According to r2SCAN meta-GGA, Mg2InGa6 (Immm) has an optical absorption per unit volume of a small spherical particle in water between 400 and 700 nm of 8.2 μm²/μm³ and an optical absorption per unit volume of a small spherical particle in water between 700 and 1350 nm of 2.9 μm²/μm³.
According to r2SCAN meta-GGA, Eu<sub>3</sub>(BO<sub>3</sub>)<sub>2</sub> (#15) has a stiffness coefficient c<sub>44</sub> of 33.0 GPa, a stiffness coefficient c<sub>55</sub> of 32.3 GPa, a stiffness coefficient c<sub>66</sub> of 38.2 GPa, a stiffness coefficient c<sub>15</sub> of 19.5 GPa, a stiffness coefficient c<sub>25</sub> of 21.5 GPa and a stiffness coefficient c<sub>35</sub> of 28.5 GPa.
According to r2SCAN meta-GGA, TiAuGa<sub>2</sub> (#63) has a Ti-3d N(E<sub>F</sub>) per eV per Ti atom of 0.58, an Au-5d N(E<sub>F</sub>) per eV per Au atom of 0.051, a Ga-4s N(E<sub>F</sub>) per eV per Ga atom of 0.025 and a Ga-4p N(E<sub>F</sub>) per eV per Ga atom of 0.13.
At the r2SCAN meta-GGA level, Y<sub>6</sub>CoIn<sub>2</sub> (#225) shows a wavelength at the reflectance minimum of 450 nm and a reflectivity at the dip wavelength of 42 %.
According to HSE06 hybrid DFT, EuPu<sub>2</sub>H<sub>8</sub> (#71) has a calculated smallest direct band-gap energy E<sub>g</sub>,dir of 1.28 eV.
According to r2SCAN meta-GGA, Sr<sub>2</sub>PdPt (#11) has a Sr-4d N(E<sub>F</sub>) per eV per Sr atom of 0.14, a Pd-4d N(E<sub>F</sub>) per eV per Pd atom of 0.061 and a Pt-5d N(E<sub>F</sub>) per eV per Pt atom of 0.11.
At the r2SCAN meta-GGA level, Ba<sub>5</sub>Si<sub>3</sub>F (#140) shows a Ba-5d N(E<sub>F</sub>) per eV per Ba atom of 0.37, a Si-3p N(E<sub>F</sub>) per eV per Si atom of 1.09 and a F-2p N(E<sub>F</sub>) per eV per F atom of 0.016.
According to r2SCAN meta-GGA, Y3Mn3S8 (R-3m) has a spontaneous magnetization of 0.51 T and a spin polarization at E<sub>F</sub> of 100 %.
According to r²SCAN+rVV10, TlCe<sub>2</sub>Se<sub>6</sub> (#71) has a plasma frequency ω<sub>p</sub> of 0.61 eV, an RMS Fermi velocity of 0.84 ×10⁵ m/s, a ρ·λ of 119 ×10⁻¹⁶ Ω m², a minimum unscreened plasma frequency of 0.07 eV, a largest principal plasma frequency of 1.04 eV and a resistivity scaling figure of merit ρλ for the best axis of 40.3 ×10⁻¹⁶ Ω m².
At the r2SCAN meta-GGA level, Ba<sub>2</sub>AuZn<sub>6</sub>Ga (#12) shows an E<sub>form</sub> of -0.30 eV atom⁻¹.
According to r2SCAN meta-GGA, CuIn<sub>4</sub> (#123) (remark: metallic, and in good metals electrons carry most of the heat) has a Pugh ratio (K/G) of 2.99, a longitudinal sound velocity of 3.28 km s⁻¹, a shear wave velocity of 1.58 km s⁻¹, a Debye velocity of 1.77 km s⁻¹, a Debye temperature of 183 K and a theoretical minimum κ<sub>L</sub> of 0.43 W/m-K.
At the r²SCAN+rVV10 level, Tl2PtI4 (P4/mmm) shows a distance to the convex hull of 48 meV/atom, an E<sub>coh</sub> of 2.83 eV atom⁻¹, a density of 6.69 g/cm3 and a DFT+SOC formation energy of -0.380 eV atom⁻¹.
At the r2SCAN meta-GGA level, RbK2CoH6 (Fm-3m) shows a first-neighbor distance r(Co–H) of 1.55 Å, a first-neighbor distance r(Rb–H) of 2.60 Å and a first-neighbor distance r(K–H) of 2.98 Å.
At the r2SCAN meta-GGA level, TaFeNiPt (#47) shows a ⟨q<sub>Bader</sub>⟩(Ta) of 1.38 e, a ⟨q<sub>Bader</sub>⟩(Fe) of 0.16 e, a ⟨q<sub>Bader</sub>⟩(Ni) of -0.27 e and a ⟨q<sub>Bader</sub>⟩(Pt) of -1.27 e.
According to r2SCAN meta-GGA, SrZn<sub>2</sub>InSn (#107) has an E<sub>form</sub> of -0.38 eV atom⁻¹.
According to r2SCAN meta-GGA, Sr<sub>3</sub>Zn<sub>2</sub> (#167) has a worst-axis resistivity scaling figure of merit ρ<sub>0</sub> × λ of 53.3 ×10⁻¹⁶ Ω m² and a transport spin polarization of 27 %.
According to r²SCAN+rVV10, CsRb3Cu2P2 (Pm) has an electron effective mass m* of 0.44 m₀.
At the r²SCAN+rVV10 level, LiAgSnCl<sub>4</sub> (#74) shows an EFG V<sub>zz</sub> (Sn) of -2.59 ×10²¹ V/m² and a Sn quadrupolar asymmetry parameter η<sub>Q</sub> of 0.17.
According to r2SCAN meta-GGA, Y<sub>3</sub>RuAl<sub>3</sub> (#12) has an ε″ (interband, 3 eV) of 11 and an ε″ (interband, 5 eV) of 6.9.
According to r²SCAN+rVV10, Sr<sub>2</sub>IrP (#38) has a DOS(E<sub>F</sub>) (with SOC) of 0.29 per eV per atom.
At the r²SCAN+rVV10 level, C<sub>16</sub>H<sub>16</sub>N<sub>4</sub>OS (#2) shows a density of states effective mass for electrons of 4.8 m₀, a 300 K effective density of conduction-band states N<sub>C</sub> of 2.6e+20 cm^-3, an energy separation between the two lowest conduction bands of 0.01 eV, a m<sub>h</sub>* of 11 m₀, an effective hole mass for density of states calculations of 11 m₀ and a valence band effective density of states N<sub>v</sub> at 300 K of 9.8e+20 cm^-3.
According to r2SCAN meta-GGA, La<sub>4</sub>Ir<sub>2</sub>S (#12) has a La-5d N(E<sub>F</sub>) per eV per La atom of 0.65, a La-4f N(E<sub>F</sub>) per eV per La atom of 0.055, an Ir-5d N(E<sub>F</sub>) per eV per Ir atom of 0.10 and a S-3p N(E<sub>F</sub>) per eV per S atom of 0.069.
At the r2SCAN meta-GGA level, Ca<sub>2</sub>Ni<sub>3</sub>AgSb<sub>4</sub> (#115) shows a first-neighbor distance r(Ni–Sb) of 2.48 Å, a first-neighbor distance r(Ag–Sb) of 2.70 Å and a first-neighbor distance r(Ca–Sb) of 3.34 Å.
At the r2SCAN meta-GGA level, AgZn<sub>6</sub>Ga<sub>5</sub> (#47) shows an unscreened intraband plasma energy of 7.22 eV, a smallest eigenvalue of the unscreened plasma frequency tensor of 6.08 eV, a position of the lowest plasmon resonance of 13.17 eV, a plasmonic quality factor −ε<sub>1</sub>/ε<sub>2</sub> at 633 nm of 0.85, a solar absorptance of an opaque sample of 20 % and a daylight transmission at 10 nm thickness of 11 %.
At the r²SCAN+rVV10 level, La<sub>4</sub>ZnTe<sub>3</sub> (#65) shows an E<sub>form</sub> of -1.43 eV atom⁻¹.
At the r2SCAN meta-GGA level, CaAg<sub>4</sub>Al<sub>4</sub> (#87) shows an average atomic basin volume of calcium from Bader analysis of 18.2 Å^3, an average atomic basin volume of silver from Bader analysis of 30.4 Å^3 and an average atomic basin volume of aluminum from Bader analysis of 11.5 Å^3.
According to r²SCAN+rVV10, Y<sub>6</sub>ZnTe<sub>3</sub>S<sub>2</sub> (#12) has a stiffness coefficient c<sub>44</sub> of 58.1 GPa, a stiffness coefficient c<sub>55</sub> of 58.0 GPa, a stiffness coefficient c<sub>66</sub> of 44.1 GPa, a stiffness coefficient c<sub>15</sub> of -22.1 GPa, a stiffness coefficient c<sub>25</sub> of 21.9 GPa and a stiffness coefficient c<sub>35</sub> of -0.9 GPa.
At the r2SCAN meta-GGA level, Sc<sub>8</sub>SiTe<sub>4</sub>Se<sub>3</sub> (#166) shows a ⟨ε<sub>2</sub>^inter⟩ (800–2500 nm) of 13.
At the r²SCAN shifted to the HSE06 gap level, CsLi<sub>2</sub>F<sub>3</sub> (#63) shows an index of refraction along a at a wavelength of 589 nm of 1.43, a refractive index n<sub>b</sub> at 589 nm of 1.43 and a refractive index at 589 nm for light polarized along c of 1.42.
According to r²SCAN shifted to the HSE06 gap, Na<sub>2</sub>Ag<sub>2</sub>CuCl<sub>6</sub> (#12) has a refractive index at 589 nm normal to the ab plane of 2.17, a refractive index n<sub>b</sub> at 589 nm of 2.51 and an index of refraction along a at a wavelength of 589 nm of 2.40.
According to r2SCAN meta-GGA, La2AgAu4Zn3 (P-4m2) has an average volume per atom of 21.1 Å3/atom.
According to r2SCAN meta-GGA, Ti<sub>3</sub>CoIr<sub>2</sub>GaAl<sub>2</sub> (#38) has a largest sphere-integrated spin magnetic moment of 0.73 μ_B.